When the band of the O-H stretch of hydrogen-bonded OH bonded to Si (the lower in wavenumber of 2 such; one mode per cell) at the reacting site after the step O-H* + Hf(OiPr)4 → O-Hf(OiPr)3* + iPrOH on α-cristobalite SiO2(101) with 4.9 single silanols per nm² (1.6 nm² cell) is calculated with rev-vdW-DF2 (remark: such values missed their lab check in r2SCAN+rVV10; the product may have lower forms), the harmonic wavenumber is 3097 cm-1.